Relaxed structures from a DFT study of the ligand transfer Cl* + Sn(acac)2 → acac* + SnCl(acac), which hands acac to a top Ni atom (originally bonded to 5 Cl) on NiCl2(10-14)

They can include metastable forms and reference structures, such as a clean host or a free molecule. Learned potentials proposed many of the starting structures, and made any amorphous part.

A slab (C10Cl48H14Ni24O4Sn, net moment 48 μB), relaxed in r2SCAN+rVV10 with the first 18 atoms held:
101
Lattice="12.4831 0 0 -4.6805 11.5724 0 0 0 27.5" pbc="T T F"
Cl 9.55 1.821 6
Cl 6.689 3.749 6
Cl 3.828 5.678 6
Cl 0.968 7.607 6
Cl -1.893 9.536 6
Cl 7.73 11.464 6
Cl 4.924 1.132 6.312
Cl 2.064 3.06 6.312
Cl -0.797 4.989 6.312
Cl 8.825 6.918 6.312
Cl 5.965 8.847 6.312
Cl 3.104 10.775 6.312
Ni 7.295 1.563 6.384
Ni 4.435 3.492 6.384
Ni 1.574 5.42 6.384
Ni -1.287 7.349 6.384
Ni 8.336 9.278 6.384
Ni 5.475 11.207 6.384
Cl 2.521 0.645 8.748
Ni 4.869 1.045 8.716
Cl 7.228 1.456 8.702
Ni 2 2.972 8.722
Cl 4.364 3.384 8.701
Ni -0.859 4.899 8.725
Cl 1.501 5.314 8.701
Ni 8.762 6.824 8.714
Cl -1.361 7.241 8.699
Ni 5.904 8.758 8.716
Cl 8.26 9.168 8.701
Cl 0.702 10.285 8.747
Ni 3.049 10.69 8.716
Cl 5.404 11.1 8.705
Cl -0.352 2.575 8.775
Cl 9.274 4.498 8.761
Cl 6.406 6.425 8.756
Cl 3.551 8.356 8.756
Ni 2.477 0.574 11.133
Cl 4.834 0.97 11.107
Cl 1.977 2.909 11.108
Cl -0.899 4.86 11.113
Ni 6.365 6.363 11.144
Cl 8.707 6.771 11.098
Ni 3.511 8.293 11.143
Cl 5.852 8.687 11.105
Cl -1.68 9.794 11.131
Ni 0.658 10.217 11.133
Cl 2.998 10.617 11.108
Cl 0.147 0.188 11.199
Ni -0.393 2.516 11.175
Cl 6.856 4.025 11.19
Ni 9.23 4.441 11.154
Cl 4.003 5.951 11.188
Cl 1.157 7.87 11.183
Cl 9.734 2.152 11.294
Ni -1.784 9.67 13.437
Cl 2.467 0.44 13.536
Ni 6.803 3.938 13.505
Cl 9.142 4.456 13.541
Ni 3.947 5.856 13.504
Ni 1.09 7.78 13.499
Cl 5.553 11.37 13.496
Ni 0.07 0.078 13.604
Cl -0.359 2.473 13.55
Cl 6.299 6.3 13.572
Cl 3.457 8.218 13.572
Cl 8.44 9.366 13.648
Cl 0.596 10.118 13.562
Ni 9.755 2.106 13.809
Cl 4.541 3.673 13.92
Cl 1.694 5.601 13.935
Cl -1.164 7.498 13.924
Cl 7.439 1.804 14.038
H -1.252 4.318 15.374
O 12.27 0.119 15.683
H 1.652 1.812 15.793
O 10.133 1.913 15.889
H 9.677 4.584 16.137
H 8.93 7.379 16.069
C 10.685 4.206 16.312
Sn 5.551 10.971 16.302
C -3.819 11.49 16.414
C 1.745 1.107 16.617
C 10.618 2.764 16.715
O 6.89 9.18 16.666
H 2.789 0.828 16.752
C 8.127 9.128 16.895
C -3.512 10.27 16.967
H -1.318 4.813 17.075
C 8.727 7.769 17.073
H -2.542 10.155 17.432
H 1.404 1.621 17.522
H 8.018 7.1 17.557
H -2.812 7.799 17.615
C 11.087 2.471 18.009
O 10.943 0.095 18.229
H -1.068 3.333 18.572
C 11.216 1.253 18.681
H 0.197 0.668 20.102
C 11.76 1.257 20.082
H -0.523 2.257 20.459
H 11.05 0.752 20.739

A slab (C10Cl48H14Ni24O4Sn, net moment 48 μB), relaxed in r2SCAN+rVV10 with the first 18 atoms held:
101
Lattice="12.4831 0 0 -4.6805 11.5724 0 0 0 27.5" pbc="T T F"
Cl 9.55 1.821 6
Cl 6.689 3.749 6
Cl 3.828 5.678 6
Cl 0.968 7.607 6
Cl -1.893 9.536 6
Cl 7.73 11.464 6
Cl 4.924 1.132 6.312
Cl 2.064 3.06 6.312
Cl -0.797 4.989 6.312
Cl 8.825 6.918 6.312
Cl 5.965 8.847 6.312
Cl 3.104 10.775 6.312
Ni 7.295 1.563 6.384
Ni 4.435 3.492 6.384
Ni 1.574 5.42 6.384
Ni -1.287 7.349 6.384
Ni 8.336 9.278 6.384
Ni 5.475 11.207 6.384
Ni 4.868 1.045 8.717
Cl 7.228 1.455 8.704
Ni 2.001 2.973 8.722
Cl 4.365 3.384 8.701
Ni -0.859 4.901 8.725
Cl 1.501 5.315 8.701
Ni 8.762 6.826 8.714
Cl -1.361 7.242 8.699
Ni 5.904 8.76 8.715
Cl 8.261 9.169 8.701
Cl 0.7 10.285 8.748
Ni 3.049 10.69 8.717
Cl 5.405 11.101 8.706
Cl 2.52 0.646 8.75
Cl -0.352 2.577 8.775
Cl 9.274 4.5 8.761
Cl 6.407 6.427 8.755
Cl 3.55 8.358 8.756
Ni 2.478 0.575 11.137
Cl 4.829 0.972 11.109
Cl 1.977 2.914 11.108
Cl -0.898 4.861 11.114
Ni 6.366 6.366 11.143
Cl 8.707 6.773 11.098
Ni 3.511 8.293 11.143
Cl 5.851 8.689 11.104
Cl -1.677 9.79 11.133
Ni 0.658 10.216 11.134
Cl 2.994 10.617 11.11
Cl 0.153 0.188 11.199
Ni -0.39 2.516 11.174
Cl 6.857 4.028 11.188
Ni 9.231 4.444 11.153
Cl 4.005 5.95 11.188
Cl 1.159 7.865 11.186
Cl 9.736 2.155 11.291
Ni -1.784 9.666 13.437
Cl 2.466 0.437 13.542
Cl -0.357 2.466 13.548
Ni 6.804 3.938 13.503
Cl 9.141 4.454 13.542
Ni 3.949 5.86 13.505
Ni 1.089 7.779 13.5
Cl 5.549 11.366 13.48
Ni 0.066 0.073 13.606
Cl 6.3 6.303 13.572
Cl 3.461 8.218 13.574
Cl 8.442 9.363 13.644
Cl 0.596 10.116 13.563
Ni 9.754 2.108 13.799
Cl 4.544 3.676 13.914
Cl 1.697 5.6 13.935
Cl -1.166 7.496 13.934
Cl 7.439 1.803 14.027
H -1.229 4.307 15.351
O 12.24 0.102 15.683
H 1.657 1.751 15.831
O 10.126 1.921 15.875
H 9.718 4.607 16.136
H 8.932 7.382 16.062
C 10.72 4.205 16.296
Sn 5.493 10.989 16.278
C -3.865 11.443 16.428
C 1.727 1.035 16.649
O 6.796 9.165 16.617
C 10.625 2.765 16.701
H 2.763 0.73 16.787
C 8.025 9.089 16.876
C -3.595 10.214 16.981
H -1.259 4.801 17.053
C 8.601 7.718 17.052
H 7.84 7.027 17.409
H -2.636 10.074 17.463
H 1.395 1.549 17.557
H -3.012 7.717 17.708
C 11.083 2.464 17.997
O 10.886 0.092 18.215
H -1.057 3.32 18.56
C 11.179 1.244 18.67
H 0.102 0.594 20.122
C 11.704 1.238 20.078
H -0.527 2.23 20.444
H 10.954 0.788 20.732

A slab (C10Cl48H14Ni24O4Sn, net moment 48 μB), relaxed in r2SCAN+rVV10 with the first 18 atoms held:
101
Lattice="12.4831 0 0 -4.6805 11.5724 0 0 0 27.5" pbc="T T F"
Cl 9.55 1.821 6
Cl 6.689 3.749 6
Cl 3.828 5.678 6
Cl 0.968 7.607 6
Cl -1.893 9.536 6
Cl 7.73 11.464 6
Cl 4.924 1.132 6.312
Cl 2.064 3.06 6.312
Cl -0.797 4.989 6.312
Cl 8.825 6.918 6.312
Cl 5.965 8.847 6.312
Cl 3.104 10.775 6.312
Ni 7.295 1.563 6.384
Ni 4.435 3.492 6.384
Ni 1.574 5.42 6.384
Ni -1.287 7.349 6.384
Ni 8.336 9.278 6.384
Ni 5.475 11.207 6.384
Cl 2.509 0.648 8.736
Ni 4.863 1.032 8.713
Cl 7.219 1.447 8.701
Cl -0.345 2.58 8.75
Ni 2.005 2.979 8.715
Cl 4.362 3.383 8.699
Ni -0.854 4.909 8.721
Cl 1.501 5.318 8.702
Cl 6.418 6.425 8.749
Ni 8.767 6.832 8.719
Cl -1.359 7.245 8.703
Ni 5.895 8.751 8.721
Cl 8.257 9.169 8.7
Ni 3.04 10.675 8.727
Cl 5.399 11.092 8.702
Cl 9.28 4.504 8.754
Cl 3.547 8.349 8.77
Cl 0.696 10.271 8.76
Cl 0.106 0.176 11.149
Ni 2.466 0.584 11.12
Cl 4.809 0.977 11.091
Cl 9.738 2.097 11.145
Ni -0.39 2.517 11.135
Cl 1.957 2.912 11.106
Ni 9.233 4.436 11.138
Cl -0.904 4.838 11.117
Ni 6.371 6.36 11.139
Cl 8.72 6.758 11.115
Cl 5.863 8.679 11.108
Cl -1.731 9.825 11.144
Cl 3.002 10.614 11.12
Cl 6.876 4.021 11.151
Cl 4.025 5.933 11.167
Ni 3.494 8.277 11.174
Ni 0.647 10.197 11.153
Cl 1.164 7.885 11.306
Ni 0.036 0.072 13.462
Cl 2.388 0.517 13.538
Ni 9.655 1.968 13.453
Ni 6.79 3.898 13.462
Ni 3.953 5.837 13.482
Ni -1.8 9.728 13.457
Cl 0.537 10.223 13.526
Cl -0.466 2.423 13.561
Cl 9.158 4.314 13.576
Cl 6.332 6.245 13.563
Cl 3.546 8.179 13.564
Cl 7.376 1.68 13.724
Cl -1.219 7.554 13.8
Ni 1.116 7.858 13.844
Cl 5.587 11.36 13.825
Cl 4.55 3.633 13.876
Cl 1.725 5.575 13.897
Cl 8.429 9.466 13.868
O 1.351 8.305 15.819
H 3.449 1.643 15.919
Sn 2.769 10.661 15.907
H 0.239 5.915 15.964
H -1.038 7.01 16.443
O 0.867 11.512 16.428
H 9.063 3.424 16.64
C -0.07 6.606 16.747
O 8.237 0.914 16.829
C 5.276 1.121 16.837
C 3.816 1.438 16.928
C 0.91 7.734 16.873
C 7.602 1.971 17.146
C 6.21 2.11 17.165
H 3.274 0.57 17.305
H 3.618 2.31 17.548
H 5.813 3.069 17.468
C 8.462 3.146 17.51
H -0.186 6.074 17.688
H 7.883 4.009 17.832
O 2.81 9.93 17.918
C 1.278 8.103 18.181
H 9.161 2.853 18.296
C 2.164 9.085 18.622
H 0.826 7.51 18.964
C 2.43 9.199 20.098
H 3.502 9.093 20.273
H 2.154 10.203 20.429
H 1.889 8.461 20.685

A slab (C5Cl47H7Ni24O2, net moment 48 μB), relaxed in r2SCAN+rVV10 with the first 18 atoms held:
85
Lattice="12.4831 0 0 -4.6805 11.5724 0 0 0 27.5" pbc="T T F"
Cl 9.55 1.821 6
Cl 6.689 3.749 6
Cl 3.828 5.678 6
Cl 0.968 7.607 6
Cl -1.893 9.536 6
Cl 7.73 11.464 6
Cl 4.924 1.132 6.312
Cl 2.064 3.06 6.312
Cl -0.797 4.989 6.312
Cl 8.825 6.918 6.312
Cl 5.965 8.847 6.312
Cl 3.104 10.775 6.312
Ni 7.295 1.563 6.384
Ni 4.435 3.492 6.384
Ni 1.574 5.42 6.384
Ni -1.287 7.349 6.384
Ni 8.336 9.278 6.384
Ni 5.475 11.207 6.384
Cl 2.518 0.65 8.745
Ni 4.87 1.05 8.713
Cl 7.224 1.462 8.704
Ni 2.007 2.978 8.717
Cl 4.369 3.389 8.703
Ni -0.857 4.903 8.719
Cl 1.508 5.314 8.697
Ni 8.766 6.829 8.73
Cl -1.359 7.242 8.699
Ni 5.906 8.751 8.721
Cl 8.257 9.173 8.699
Cl 0.697 10.287 8.735
Ni 3.047 10.692 8.713
Cl 5.399 11.104 8.702
Cl -0.348 2.575 8.764
Cl 9.275 4.502 8.793
Cl 6.426 6.416 8.784
Cl 3.558 8.358 8.754
Ni 2.475 0.586 11.13
Cl 4.826 0.966 11.102
Cl 1.976 2.91 11.105
Cl -0.866 4.85 11.1
Cl 8.737 6.799 11.119
Cl 1.144 7.869 11.142
Ni 3.51 8.287 11.139
Cl 5.854 8.707 11.102
Cl -1.736 9.813 11.133
Ni 0.631 10.205 11.108
Cl 2.985 10.619 11.11
Cl 0.113 0.19 11.169
Ni -0.382 2.527 11.155
Ni 9.257 4.474 11.196
Cl 4.023 5.956 11.174
Ni 6.389 6.362 11.19
Cl 9.729 2.116 11.252
Cl 6.939 4.032 11.353
Ni -1.81 9.684 13.447
Ni 0.079 0.116 13.482
Cl 2.438 0.493 13.547
Ni 3.987 5.831 13.485
Ni 1.067 7.74 13.454
Cl 3.418 8.225 13.549
Cl 0.532 10.104 13.509
Ni 9.706 2.124 13.571
Cl -0.382 2.473 13.568
Cl 9.352 4.463 13.583
Cl 6.3 6.408 13.552
Ni 6.974 4.066 13.817
Cl -1.193 7.495 13.846
Cl 4.622 3.663 13.864
Cl 1.715 5.575 13.873
Cl 8.43 9.48 13.864
Cl 5.633 11.482 13.885
O 7.739 2.163 14.188
H 2.92 11.196 14.304
C 7.312 1.523 15.249
C 7.516 0.045 15.301
O 6.972 4.421 15.734
H 2.012 11.145 15.835
H 3.757 11.388 15.84
C 6.729 2.142 16.338
C 6.664 3.535 16.572
H 6.391 1.494 17.135
H 5.099 4.144 17.848
C 6.185 4.018 17.908
H 6.621 4.991 18.127
H 6.399 3.312 18.708

A slab (C10Cl48H14Ni24O4Sn, net moment 48 μB), relaxed in r2SCAN+rVV10 with the first 18 atoms held:
101
Lattice="12.4831 0 0 -4.6805 11.5724 0 0 0 27.5" pbc="T T F"
Cl 9.55 1.821 6
Cl 6.689 3.749 6
Cl 3.828 5.678 6
Cl 0.968 7.607 6
Cl -1.893 9.536 6
Cl 7.73 11.464 6
Cl 4.924 1.132 6.312
Cl 2.064 3.06 6.312
Cl -0.797 4.989 6.312
Cl 8.825 6.918 6.312
Cl 5.965 8.847 6.312
Cl 3.104 10.775 6.312
Ni 7.295 1.563 6.384
Ni 4.435 3.492 6.384
Ni 1.574 5.42 6.384
Ni -1.287 7.349 6.384
Ni 8.336 9.278 6.384
Ni 5.475 11.207 6.384
Ni 4.871 1.049 8.716
Cl 7.231 1.461 8.704
Ni 2.002 2.975 8.723
Cl 4.366 3.388 8.701
Ni -0.857 4.901 8.725
Cl 1.504 5.316 8.702
Ni 8.764 6.827 8.714
Cl -1.36 7.243 8.7
Ni 5.906 8.761 8.715
Cl 8.261 9.172 8.702
Cl 0.705 10.289 8.749
Ni 3.052 10.694 8.716
Cl 5.406 11.105 8.707
Cl 2.522 0.649 8.751
Cl -0.35 2.577 8.778
Cl 9.277 4.498 8.764
Cl 6.411 6.427 8.757
Cl 3.556 8.36 8.758
Ni 2.481 0.579 11.137
Cl 4.836 0.975 11.109
Cl 1.983 2.915 11.111
Cl -0.892 4.862 11.115
Ni 6.369 6.368 11.143
Cl 8.713 6.774 11.098
Ni 3.514 8.298 11.143
Cl 5.857 8.691 11.106
Cl -1.679 9.799 11.134
Ni 0.661 10.222 11.134
Cl 3 10.622 11.11
Cl 0.152 0.195 11.205
Ni -0.389 2.521 11.178
Cl 6.855 4.032 11.193
Ni 9.233 4.447 11.156
Cl 4.006 5.956 11.189
Cl 1.159 7.874 11.184
Cl 9.735 2.158 11.303
Ni -1.779 9.675 13.441
Cl 2.474 0.446 13.539
Ni 6.808 3.945 13.51
Cl 9.143 4.465 13.541
Ni 3.95 5.862 13.502
Ni 1.092 7.782 13.499
Cl 5.556 11.369 13.499
Ni 0.071 0.086 13.61
Cl -0.353 2.478 13.555
Cl 6.301 6.31 13.571
Cl 3.458 8.223 13.572
Cl 0.596 10.122 13.562
Cl 8.45 9.373 13.658
Ni 9.761 2.111 13.814
Cl 4.549 3.679 13.92
Cl 1.697 5.603 13.937
Cl -1.163 7.501 13.924
Cl 7.443 1.815 14.048
H -1.246 4.331 15.364
O 12.269 0.129 15.689
H 1.641 1.826 15.788
O 10.136 1.927 15.891
H 9.686 4.604 16.132
H 8.917 7.388 16.095
C 10.694 4.222 16.304
Sn 5.551 10.985 16.313
C -3.82 11.506 16.42
C 1.743 1.125 16.614
H 2.789 0.849 16.742
C 10.625 2.782 16.712
O 6.892 9.196 16.686
C 8.128 9.146 16.915
C -3.511 10.289 16.98
H -1.305 4.83 17.064
C 8.729 7.788 17.099
H -2.541 10.177 17.447
H 1.409 1.641 17.52
H 8.025 7.122 17.596
H -2.804 7.82 17.629
C 11.095 2.493 18.006
O 10.938 0.119 18.236
H -1.056 3.357 18.564
C 11.22 1.277 18.682
H 0.201 0.69 20.101
C 11.767 1.284 20.082
H -0.51 2.284 20.455
H 11.057 0.784 20.743

A slab (C10Cl48H14Ni24O4Sn, net moment 48 μB), relaxed in r2SCAN+rVV10 with the first 18 atoms held:
101
Lattice="12.4831 0 0 -4.6805 11.5724 0 0 0 27.5" pbc="T T F"
Cl 9.55 1.821 6
Cl 6.689 3.749 6
Cl 3.828 5.678 6
Cl 0.968 7.607 6
Cl -1.893 9.536 6
Cl 7.73 11.464 6
Cl 4.924 1.132 6.312
Cl 2.064 3.06 6.312
Cl -0.797 4.989 6.312
Cl 8.825 6.918 6.312
Cl 5.965 8.847 6.312
Cl 3.104 10.775 6.312
Ni 7.295 1.563 6.384
Ni 4.435 3.492 6.384
Ni 1.574 5.42 6.384
Ni -1.287 7.349 6.384
Ni 8.336 9.278 6.384
Ni 5.475 11.207 6.384
Cl 2.521 0.641 8.748
Ni 4.869 1.048 8.715
Cl 7.224 1.457 8.706
Cl -0.339 2.575 8.75
Ni 2.008 2.975 8.716
Cl 4.366 3.386 8.703
Ni -0.86 4.902 8.723
Cl 1.502 5.316 8.701
Ni 8.763 6.829 8.724
Cl -1.36 7.244 8.702
Ni 5.902 8.754 8.713
Cl 8.262 9.172 8.7
Ni 3.043 10.688 8.714
Cl 5.4 11.096 8.701
Cl 9.272 4.504 8.776
Cl 6.413 6.428 8.757
Cl 3.545 8.355 8.756
Cl 0.69 10.285 8.756
Cl 0.138 0.152 11.133
Ni 2.477 0.573 11.134
Cl 4.815 0.974 11.108
Ni -0.384 2.504 11.136
Cl 1.971 2.901 11.108
Cl -0.882 4.84 11.11
Cl 8.724 6.787 11.113
Ni 3.505 8.293 11.141
Cl 5.849 8.699 11.096
Ni 0.649 10.222 11.142
Cl 2.992 10.616 11.104
Cl 9.772 2.119 11.198
Ni 9.229 4.445 11.176
Cl 3.995 5.955 11.185
Ni 6.368 6.371 11.151
Cl 1.141 7.88 11.186
Cl -1.706 9.797 11.185
Cl 6.87 4.083 11.291
Ni 0.036 0.026 13.438
Cl 7.367 1.723 13.477
Cl -0.398 2.368 13.542
Ni 3.941 5.867 13.501
Cl 6.277 6.382 13.543
Ni 1.083 7.786 13.502
Ni -1.773 9.708 13.499
Cl 2.415 0.476 13.561
Ni 9.686 2.005 13.604
Cl 9.257 4.398 13.552
Cl 3.438 8.228 13.569
Cl 0.597 10.146 13.571
Cl 5.581 11.294 13.646
Ni 6.888 4.033 13.799
Cl 1.681 5.602 13.908
Cl -1.168 7.529 13.94
Cl 8.454 9.428 13.933
Cl 4.571 3.731 14.027
H 8.373 6.232 15.395
O 9.378 2.032 15.681
H -1.218 3.702 15.81
O 7.251 3.832 15.878
H 6.805 6.505 16.127
H 6.148 9.336 16.098
Sn 7.326 1.319 16.274
C 7.807 6.12 16.322
C 10.44 1.821 16.426
C -1.153 3.003 16.642
O 3.972 11.089 16.632
C 7.725 4.677 16.717
H -0.115 2.715 16.806
C 5.202 11.033 16.891
C 10.729 0.599 16.986
H 8.275 6.722 17.097
C 5.798 9.673 17.082
H 5.043 8.972 17.434
H 11.689 0.478 17.47
H 10.971 3.528 17.534
H 6.659 9.691 17.749
C 8.166 4.375 18.019
O 8.021 1.998 18.215
H 8.482 5.234 18.594
C 8.279 3.153 18.684
C 8.778 3.147 20.102
H 9.676 2.526 20.156
H 8.998 4.142 20.48
H 8.029 2.671 20.737

A slab (C10Cl48H14Ni24O4Sn, net moment 48 μB), relaxed in r2SCAN+rVV10 with the first 18 atoms held:
101
Lattice="12.4831 0 0 -4.6805 11.5724 0 0 0 27.5" pbc="T T F"
Cl 9.55 1.821 6
Cl 6.689 3.749 6
Cl 3.828 5.678 6
Cl 0.968 7.607 6
Cl -1.893 9.536 6
Cl 7.73 11.464 6
Cl 4.924 1.132 6.312
Cl 2.064 3.06 6.312
Cl -0.797 4.989 6.312
Cl 8.825 6.918 6.312
Cl 5.965 8.847 6.312
Cl 3.104 10.775 6.312
Ni 7.295 1.563 6.384
Ni 4.435 3.492 6.384
Ni 1.574 5.42 6.384
Ni -1.287 7.349 6.384
Ni 8.336 9.278 6.384
Ni 5.475 11.207 6.384
Ni 4.859 1.047 8.726
Cl 7.221 1.46 8.704
Cl -0.352 2.554 8.729
Ni 2.001 2.962 8.717
Cl 4.361 3.385 8.703
Cl 9.271 4.499 8.748
Ni -0.859 4.891 8.709
Cl 1.5 5.306 8.701
Ni 8.769 6.832 8.714
Cl -1.357 7.24 8.7
Ni 5.911 8.77 8.718
Cl 8.267 9.175 8.702
Ni 3.05 10.697 8.72
Cl 5.407 11.106 8.704
Cl 2.514 0.638 8.777
Cl 6.414 6.439 8.756
Cl 3.558 8.365 8.764
Cl 0.701 10.292 8.761
Cl 4.817 0.986 11.125
Ni -0.41 2.46 11.093
Cl 1.954 2.903 11.103
Ni 9.235 4.432 11.138
Cl -0.899 4.824 11.086
Ni 6.38 6.387 11.141
Cl 8.728 6.772 11.1
Ni 3.521 8.31 11.148
Cl 5.865 8.704 11.112
Ni 0.666 10.238 11.148
Cl 3.006 10.631 11.114
Ni 2.456 0.579 11.191
Cl 9.716 2.11 11.219
Cl 6.86 4.058 11.166
Cl 4.017 5.966 11.192
Cl 1.164 7.887 11.19
Cl -1.674 9.817 11.173
Cl 0.139 0.151 11.267
Cl -0.408 2.45 13.445
Ni 6.817 3.963 13.477
Cl 9.172 4.421 13.536
Ni 3.957 5.875 13.504
Ni 1.102 7.797 13.504
Ni -1.745 9.718 13.478
Cl 2.436 0.48 13.642
Cl 6.326 6.321 13.578
Cl 3.468 8.226 13.578
Cl 0.623 10.149 13.577
Ni 9.701 2.028 13.656
Cl 8.496 9.38 13.721
Cl 5.523 11.336 13.698
Ni 0.026 0.061 13.798
Cl 7.375 1.773 13.77
Cl 4.566 3.703 13.936
Cl 1.7 5.609 13.925
Cl -1.143 7.533 13.919
H 6.4 9.666 15.594
O 10.149 2.27 15.733
O -0.165 0.445 15.909
H 8.898 6.637 15.871
H 8.342 0.571 16.095
Sn -0.295 3.029 16.254
H 7.968 9.334 16.289
C 9.109 2.527 16.492
O -1.578 4.833 16.55
C 6.997 9.784 16.499
C 8.249 1.358 16.841
C 9.669 4.915 16.793
C 7.168 11.24 16.809
C 9.094 6.293 16.893
H 7.203 1.638 16.959
C 8.818 3.792 16.954
H -2.663 6.977 17.331
H 6.52 9.255 17.321
H 7.86 3.946 17.434
H 8.155 6.311 17.444
H 8.612 0.959 17.795
C 11.488 0.047 18.122
O -0.879 2.439 18.225
C 11.401 1.289 18.745
H 6.519 10.79 18.752
C 10.987 1.344 20.189
H 10.072 1.935 20.271
H 10.826 0.36 20.623
H -0.728 1.873 20.756

A slab (C5Cl47H7Ni24O2, net moment 48 μB), relaxed in r2SCAN+rVV10 with the first 18 atoms held:
85
Lattice="12.4831 0 0 -4.6805 11.5724 0 0 0 27.5" pbc="T T F"
Cl 9.55 1.821 6
Cl 6.689 3.749 6
Cl 3.828 5.678 6
Cl 0.968 7.607 6
Cl -1.893 9.536 6
Cl 7.73 11.464 6
Cl 4.924 1.132 6.312
Cl 2.064 3.06 6.312
Cl -0.797 4.989 6.312
Cl 8.825 6.918 6.312
Cl 5.965 8.847 6.312
Cl 3.104 10.775 6.312
Ni 7.295 1.563 6.384
Ni 4.435 3.492 6.384
Ni 1.574 5.42 6.384
Ni -1.287 7.349 6.384
Ni 8.336 9.278 6.384
Ni 5.475 11.207 6.384
Ni 4.868 1.049 8.717
Cl 7.23 1.458 8.703
Ni 2.002 2.976 8.719
Cl 4.366 3.386 8.697
Ni -0.857 4.902 8.731
Cl 1.502 5.315 8.699
Ni 8.766 6.822 8.723
Cl -1.363 7.245 8.699
Cl 3.557 8.358 8.737
Ni 5.907 8.761 8.716
Cl 8.259 9.172 8.703
Cl 0.697 10.292 8.749
Ni 3.05 10.692 8.714
Cl 5.407 11.102 8.704
Cl 2.51 0.647 8.764
Cl -0.349 2.575 8.791
Cl 9.285 4.49 8.784
Cl 6.414 6.43 8.754
Cl 4.833 0.984 11.104
Cl 1.993 2.924 11.1
Cl -0.886 4.872 11.12
Cl 4.005 5.938 11.144
Ni 6.37 6.355 11.141
Cl 8.713 6.778 11.105
Cl 1.128 7.88 11.135
Ni 3.491 8.275 11.11
Cl 5.843 8.689 11.115
Ni 0.654 10.229 11.131
Cl 3.006 10.609 11.104
Ni 2.479 0.601 11.153
Ni -0.365 2.548 11.196
Cl 6.883 4.025 11.173
Ni 9.249 4.435 11.19
Cl -1.708 9.834 11.17
Cl 0.106 0.192 11.253
Cl 9.801 2.106 11.356
Ni 1.048 7.755 13.449
Ni 6.841 3.908 13.49
Ni 3.925 5.809 13.456
Cl 3.391 8.174 13.514
Ni -1.743 9.759 13.483
Cl 0.616 10.137 13.543
Ni 0.08 0.2 13.574
Cl 2.477 0.545 13.567
Cl -0.268 2.538 13.587
Cl 9.156 4.479 13.555
Cl 6.278 6.291 13.554
Ni 9.832 2.142 13.819
Cl 1.664 5.567 13.849
Cl 7.475 1.741 13.867
Cl 4.571 3.644 13.874
Cl -1.197 7.552 13.872
Cl 8.49 9.558 13.887
O 10.595 0.239 14.187
H 5.778 9.271 14.306
C 5.49 11.172 15.249
C 5.693 9.693 15.303
O 9.835 2.497 15.737
H 4.868 9.223 15.836
H 6.613 9.463 15.844
C 9.592 0.219 16.341
C 9.533 1.611 16.577
H 4.577 11.143 17.14
H 7.995 2.299 17.847
C 9.069 2.097 17.918
H 9.566 3.034 18.161
H 9.226 1.363 18.707

A slab (C10Cl48H14Ni24O4Sn, net moment 48 μB), relaxed in r2SCAN+rVV10 with the first 18 atoms held:
101
Lattice="12.4831 0 0 -4.6805 11.5724 0 0 0 27.5" pbc="T T F"
Cl 9.55 1.821 6
Cl 6.689 3.749 6
Cl 3.828 5.678 6
Cl 0.968 7.607 6
Cl -1.893 9.536 6
Cl 7.73 11.464 6
Cl 4.924 1.132 6.312
Cl 2.064 3.06 6.312
Cl -0.797 4.989 6.312
Cl 8.825 6.918 6.312
Cl 5.965 8.847 6.312
Cl 3.104 10.775 6.312
Ni 7.295 1.563 6.384
Ni 4.435 3.492 6.384
Ni 1.574 5.42 6.384
Ni -1.287 7.349 6.384
Ni 8.336 9.278 6.384
Ni 5.475 11.207 6.384
Ni 4.862 1.05 8.712
Cl 7.232 1.461 8.702
Ni 1.996 2.973 8.725
Cl 4.363 3.384 8.697
Ni -0.858 4.894 8.733
Cl 1.501 5.312 8.699
Ni 8.768 6.823 8.721
Cl -1.362 7.24 8.699
Cl 3.559 8.364 8.727
Ni 5.912 8.766 8.713
Cl 8.264 9.173 8.704
Cl 0.699 10.297 8.736
Ni 3.054 10.699 8.709
Cl 5.412 11.106 8.705
Cl 2.497 0.647 8.77
Cl -0.351 2.569 8.807
Cl 9.28 4.489 8.785
Cl 6.415 6.433 8.752
Cl 4.836 0.984 11.091
Cl 1.99 2.93 11.109
Cl -0.894 4.872 11.121
Cl 4.01 5.942 11.135
Ni 6.373 6.362 11.134
Cl 8.712 6.776 11.106
Cl 1.137 7.885 11.111
Ni 3.497 8.283 11.095
Cl 5.844 8.692 11.112
Ni 0.658 10.234 11.116
Cl 3.007 10.615 11.098
Ni 2.468 0.599 11.158
Ni -0.369 2.536 11.227
Cl 6.874 4.029 11.176
Ni 9.246 4.432 11.188
Cl -1.692 9.827 11.152
Cl 0.113 0.206 11.365
Cl 9.791 2.107 11.362
Ni 3.925 5.827 13.441
Ni 1.057 7.76 13.418
Cl 2.56 0.543 13.546
Ni 6.825 3.911 13.486
Cl 3.395 8.183 13.503
Ni -1.737 9.739 13.46
Cl 0.626 10.125 13.541
Cl -0.298 2.581 13.604
Cl 9.143 4.474 13.565
Cl 6.273 6.29 13.556
Ni 0.133 0.231 13.806
Cl 7.432 1.744 13.847
Ni 9.81 2.13 13.822
Cl 1.666 5.575 13.796
Cl 8.52 9.511 13.819
Cl 4.543 3.659 13.91
Cl -1.18 7.528 13.854
O 10.528 0.236 14.163
H 5.795 9.263 14.27
C 5.387 11.152 15.192
C 5.685 9.692 15.262
H -1.005 4.68 15.458
O 9.763 2.458 15.757
H 4.905 9.168 15.813
H 6.63 9.549 15.793
Cl 0.46 0.407 16.2
C 9.4 0.167 16.253
H -0.105 5.896 16.33
O 1.176 3.611 16.423
C 9.375 1.547 16.537
C -0.711 4.997 16.461
Sn 2.417 1.94 16.702
H -1.6 5.226 17.044
H 4.342 11.074 17.018
C 0.122 3.931 17.08
C 8.871 1.975 17.889
H 7.843 1.629 18.019
H 8.902 3.059 17.97
C -0.244 3.372 18.312
H 9.471 1.525 18.683
O 1.629 1.948 18.689
H -1.166 3.723 18.752
C 0.508 2.462 19.051
H -0.154 0.938 20.362
C 0.025 2.016 20.396
H -0.886 2.526 20.702
H 0.808 2.183 21.137
